{"compound": "CaBO2(OH)", "space_group": "P21/c", "method": "hybrid DFT (HSE06)", "theoretical energy gap [eV]": 6.85}